## sodium terbium chloride (Na3Tb5Cl18) in P-6, element: Na, temperature: 600, vacancies: 2
PET-OMat corrected by r2SCAN+rVV10, by classical dynamics results
remark: an upper limit
log10 Na self-diffusivity (or upper limit) in MD simulations with a DFT-corrected force field at T = 600 K and 2% Na-site vacancy concentration: -4.88 cm²/s
log₁₀ σ_Na (ionic, 600 K, 2% of Na sites vacant, value or upper limit): -0.12 log₁₀ of S/cm

## NaPTeO5 in P-1
PET-MAD corrected by r2SCAN, by classical dynamics results
remark: an upper limit
log10 Na self-diffusivity (or upper limit) in MD simulations with a DFT-corrected force field at T = 600 K and 2% Na-site vacancy concentration: -7.71 cm²/s
log₁₀ σ_Na (ionic, 600 K, 2% of Na sites vacant, value or upper limit): -3.28 log₁₀ of S/cm

## sodium magnesium aluminum fluoride (NaMgAlF6) in Imma, element: Na, temperature: 600, vacancies: 2
PET-MAD corrected by r2SCAN, by classical dynamics results
log10 Na self-diffusivity (or upper limit) in MD simulations with a DFT-corrected force field at T = 600 K and 2% Na-site vacancy concentration: -5.80 cm²/s
log₁₀ σ_Na (ionic, 600 K, 2% of Na sites vacant, value or upper limit): -1.15 log₁₀ of S/cm
E_a for Na diffusion (2% Na-site vacancies, DFT-corrected MLIP-MD): 0.39 eV

## sodium dysprosium chloride (NaDyCl4) in P2/c, element: Na, temperature: 600, vacancies: 2
PET-OMat corrected by r2SCAN+rVV10, by classical dynamics results
remark: an upper limit
log10 Na self-diffusivity (or upper limit) in MD simulations with a DFT-corrected force field at T = 600 K and 2% Na-site vacancy concentration: -7.62 cm²/s
log₁₀ σ_Na (ionic, 600 K, 2% of Na sites vacant, value or upper limit): -3.18 log₁₀ of S/cm

## sodium orthophosphate in P2_1, element: Na, temperature: 600, vacancies: 2
PET-MAD corrected by r2SCAN, by classical dynamics results
remark: an upper limit
log10 Na self-diffusivity (or upper limit) in MD simulations with a DFT-corrected force field at T = 600 K and 2% Na-site vacancy concentration: -6.56 cm²/s
log₁₀ σ_Na (ionic, 600 K, 2% of Na sites vacant, value or upper limit): -1.38 log₁₀ of S/cm

## sodium yttrium chloride in P-31c, element: Na, temperature: 600, vacancies: 2
PET-MAD corrected by r2SCAN+rVV10, by classical dynamics results
remark: an upper limit
log10 Na self-diffusivity (or upper limit) in MD simulations with a DFT-corrected force field at T = 600 K and 2% Na-site vacancy concentration: -5.94 cm²/s
log₁₀ σ_Na (ionic, 600 K, 2% of Na sites vacant, value or upper limit): -0.64 log₁₀ of S/cm

## potassium sodium titanium oxide (KNaTiO3) in C2/c, element: Na, temperature: 600, vacancies: 2
PET-MAD corrected by r2SCAN, by classical dynamics results
remark: an upper limit
log10 Na self-diffusivity (or upper limit) in MD simulations with a DFT-corrected force field at T = 600 K and 2% Na-site vacancy concentration: -7.86 cm²/s
log₁₀ σ_Na (ionic, 600 K, 2% of Na sites vacant, value or upper limit): -3.32 log₁₀ of S/cm

## sodium erbium magnesium chloride (NaErMgCl6) in C2, element: Na, temperature: 600, vacancies: 2
PET-OMat corrected by r2SCAN+rVV10, by classical dynamics results
remark: an upper limit
log10 Na self-diffusivity (or upper limit) in MD simulations with a DFT-corrected force field at T = 600 K and 2% Na-site vacancy concentration: -7.97 cm²/s
log₁₀ σ_Na (ionic, 600 K, 2% of Na sites vacant, value or upper limit): -3.86 log₁₀ of S/cm